With PBE0-D3(BJ)//ωB97X-D3(BJ), we obtain for the product complex of the gas-phase reaction Si(CH3)3(OCH3) + Si(O)(OSiH3)3 → Si(CH2)(CH3)2(OCH3) + Si(OH)(OSiH3)3 (doublet; second reactant: a molecular model of a non-bridging oxygen, which is an Si-O radical; surface modeled: silica) (remark: not checked against measurements) an enthalpy minus the summed enthalpies of the isolated reactants, all at 298 K of -128.2 kJ/mol.
Calculations on the cleavage of the Si–N bond of the silicon nitride cluster model Si(OH)3-NHSiF3 by HF in aqueous solution (1 M etchant, 3 more waters treated explicitly, associative channel) with LC-ωPBE-D3(BJ)/SMD//B3LYP-D4 (remark: this method missed its lab check; the change with temperature is unreliable; ωB97M-V's Si-N barriers are far below those from measured etch rates) yield a log10(k_Eyring/s⁻¹) per bond at 80 °C with 1 mol/L etchant of 2.4.
Calculations on the gas-phase ion-pair formation e⁻ + GeMe3(NHMe) → GeMe3⁻ + NHMe⁺ (rearranged) + e⁻ with ωB97M-V//ωB97X-D3(BJ) (remark: not checked against measurements) yield a 0 K thermochemical limit for the reaction of 8.20 eV.
Calculations on (dimethylamino)dimethyl(3,3,3-trifluoropropyl)silane adsorbed on clean Ru(0001) (slab cell with a surface area of 1.01 nm²) with transition-state theory on rev-vdW-DF2//r²SCAN+rVV10 (remark: this method missed its lab check on desorption) yield an Arrhenius E_des for intact molecular desorption at 250 °C of 1.20 eV, a log10 k_des (k_des in s⁻¹) for desorption of the intact molecule at 150 °C of 5.6, a log10 k_des (k_des in s⁻¹) for desorption of the intact molecule at 250 °C of 8.4, a log10 k_des (k_des in s⁻¹) for desorption of the intact molecule at 350 °C of 10.2 and a log10 k_des (k_des in s⁻¹) for desorption of the intact molecule at 450 °C of 11.5.
Calculations on a surface O atom (bonded to 3 Al; 3.0 Å below the adsorbate-free surface's top heavy atom) beside intact adsorbed AlMe2Cl on amorphous Al2O3 bearing 7.2 OH groups per square nanometer (areal coverage of 0.90 per square nanometer) with PBEsol ΔSCF on r²SCAN+rVV10 geometries (remark: its lab check passed, but had no case like this; one small patch, and a learned potential made the glass; the surface is metastable, as it has a lower form; a bond of the surface opens) yield an O 1s binding energy (referenced to the vacuum level of the adsorbate-free surface, calibrated to one measured line) of 535.64 eV and a binding energy offset of the oxygen 1s photoemission peak from the substrate's own peak of -0.41 eV.
Calculations on an Y_Zr center in monoclinic ZrO2 (charge -1, atom: O with 2 Zr at 2.00 to 2.10 Å and 1 Y at 2.18 Å, 2.2 Å from the defect) with HSE06 ΔSCF on r²SCAN geometries (remark: such values missed their lab check) yield an O 1s BE shift referenced to the same crystallographic site in the pristine host of -0.50 eV and an O 1s BE shift referenced to the mean over O sites in the pristine host of -0.75 eV.
Calculations on Zr(NEtMe)4 adsorbed on amorphous SiO2 with 4.1 Si-CH3 per nm² (adsorbed without dissociation, 0.69/nm²) with r²SCAN+rVV10 (remark: one small patch, and a learned potential made the glass) yield a distortion energy of the surface on adsorption of 0.02 eV, a deformation energy of the adsorbate of 0.12 eV, an interaction energy of the deformed adsorbate and surface of -0.99 eV and an E_ads,nl (nonlocal dispersion part of the adsorption energy) of -0.74 eV.
Calculations on an In atom (bonded to 6 O; 3.87 Å from the defect) at interstitial H (charge -1; as H on metal; nearest metals In at 1.8 Å, In at 1.9 Å, Ga at 3.1 Å, In at 3.2 Å and In at 3.4 Å) in amorphous In-Ga oxide (In:Ga = 3:1) with LAK on r²SCAN geometries (remark: such values missed their lab check, which had only other elements; a learned potential made the glass; usually not the lowest form at this charge; includes a lasting rearrangement of the glass) yield a ¹¹⁵In quadrupole coupling C_Q (eQV_zz/h) of -96 MHz.
Calculations on a C atom (in C2H5O; bonded to 2 H, O and C) of reacted EtOH (split into C2H5O (on Zn) and H (on O)) on hydroxylated wurtzite ZnO(0001), with 5.6 bridging OH per nm² (coverage 0.92 per nm²) with PBEsol ΔSCF on r²SCAN+rVV10 geometries (remark: not checked against measurements; the slab has an unscreened polarization field; other products may be lower) yield a core-level C 1s binding-energy shift (relative to C bonded to 2 H, O and C in gaseous EtOH) of -2.91 eV.
With PBEsol ΔSCF on r²SCAN geometries, we obtain for a Sn_C center in diamond (C) (charge 0, atom: C with 3 C at 1.50 Å and 1 Sn at 1.88 Å, 1.9 Å from the defect) (remark: such values missed their lab check) a ΔBE(C 1s) vs. defect-free bulk of -1.40 eV.
Calculations on randomly distributed Al vacancies in TiAl in P4/mmm (5.9 defects per 100 lattice sites, i.e. 12% of the Al sublattice) with PBEsol yield a density of 3.84 g/cc and a volumetric strain with respect to the ideal crystal with an equal number of sites (error bar of at least 0.5 percentage points) of -1.9 %.
With r²SCAN ΔSCF on r²SCAN+rVV10 geometries, we obtain for a C atom (in C6H14NSi; bonded to H, N and 2 C; one of 2 alike) of reacted SiH3(NiPr2) (split into C6H14NSi (on Ir) and 3 × H (on Ir)) on clean Ir(111) (areal coverage of 0.98 per square nanometer) (remark: its lab check passed, but had no case like this; other products may be lower; the hole is probably overscreened in this small cell; a charge-transfer final state, so the main line may lie higher) a C 1s BE (vs. EF, one-point calibration to experiment) of 285.84 eV.
Calculations on the gas-phase reaction Hf(iBu)Cl3 → HfHCl3 + Me2C=CH2 with ωB97M(2)//PBE0-D3(BJ) (remark: not checked against measurements; the saddle lies below the separated products) yield a one-step enthalpy of the transition state relative to the reactants at 298 K of 104.8 kJ/mol.
With transition-state theory on rev-vdW-DF2//r²SCAN+rVV10, we obtain for the etch step *RhCl2 + *Cl → RhCl3(g) (the Rh is an adatom, and takes Cl from the terrace) on Rh(111) with a terrace Cl density of 1.0 per nm² (A = 0.99 nm² per surface cell) (remark: not checked against measurements; a higher saddle may lie on the way; its electronic state is in doubt; r2SCAN+rVV10's magnetism here may be an artefact; the products lie above the transition state) a log10(k/s⁻¹) for barrier crossing at 25 °C of 6.5, a log10(k/s⁻¹) for barrier crossing at 250 °C of 9.2 and a log10(k/s⁻¹) for barrier crossing at 600 °C of 10.6.
With ωB97M-V//ωB97X-D3(BJ), we obtain for the gas-phase dissociation BMe2(SiCl3) → BMe2 + SiCl3 (remark: not checked against measurements) a dissociation energy at 0 K of 3.91 eV.
Calculations on an O atom (neighbours In at 2.07 Å (which has 5 O), In at 2.14 Å (6 O), In at 2.15 Å (5 O), In at 2.19 Å (6 O)) in amorphous In-Ga-Zn oxide (In:Ga:Zn = 10:1:1) (defect-free, quenched sample 1) with HSE06 ΔSCF on r²SCAN geometries (remark: not checked against measurements; a learned potential made the glass) yield an O 1s BE shift vs. mean O BE of the defect-free film of -0.07 eV.
With ωB97X-D3(BJ), we obtain for gaseous BCl2OCHO an electric dipole moment of 2.14 D.
With LDA, we obtain for a 5-layer stack of WSe2 in AbA BaB AcA CaC AcA stacking (stacking written from the bottom layer up, anion sites capitalized) (remark: not checked against measurements) an interlayer spacing between layers 1 and 2 from the bottom (nearest atomic planes) of 3.067 Å, an interlayer spacing between layers 2 and 3 from the bottom (nearest atomic planes) of 3.091 Å, an interlayer spacing between layers 3 and 4 from the bottom (nearest atomic planes) of 3.073 Å and an interlayer spacing between layers 4 and 5 from the bottom (nearest atomic planes) of 3.067 Å.
With r²SCAN-D4//PBE0-D3(BJ), we obtain for the gas-phase reaction SiMeCl3 → SiCl3 + Me a ΔH_diss(298 K) of the bond of 361.5 kJ/mol.
With ωB97M-V//ωB97X-D3(BJ), we obtain for the gas-phase dissociation Hdmap⁺ → (CH3)2NCH2C(CH3)OH⁺ (rearranged) + H (parent molecule: 1-dimethylamino-2-propanol) (remark: not checked against measurements) an energy of dissociation at 0 K of 1.20 eV.
Calculations on the gas-phase reaction TaEt5 + NH3 → TaEt4(NH2) + C2H6 with ωB97M(2)//PBE0-D3(BJ) (remark: not checked against measurements; the barrier from the reactants' complex may be much higher) yield a HTS − ΣH(separated reactants) at 298 K, one step of 42.0 kJ/mol.
With harmonic transition-state theory on rev-vdW-DF2, we obtain for the reaction acac* + N2H4* → Hacac* + NH2NH* on Mo(110) (Hacac: acetylacetone (enol), acac: acetylacetonate) (remark: this method missed its lab check on barriers) a log10 of the reverse rate constant in s⁻¹ at 300 °C, per site at unit coverages of 6.2.
Calculations on Gd-doped antipolar orthorhombic Pbca ZrO2 with 12.5% Gd on the cation sites and 3.12% charge-compensating O vacancies on the O sites (stress-free, Zr28Gd4O62 SQS supercell, one configuration) with r²SCAN+rVV10 yield a mean atomic charge of Gd from Bader analysis of 2.21 e, a mean atomic charge of Zr from Bader analysis of 2.68 e and a mean atomic charge of O from Bader analysis of -1.35 e.
Calculations on B-doped wurtzite AlN with B on 2.08% of cation sites (zero external stress, random alloy modelled by one Al47BN48 SQS, no domain walls) with HSE06 (remark: not checked against measurements) yield a piezoelectric tensor component e33 of 1.52 C m⁻², a piezoelectric tensor component e31 of -0.59 C m⁻², a piezoelectric tensor component e15 of -0.30 C m⁻² and an e31,f piezoelectric coefficient of a substrate-clamped film of -1.03 C m⁻².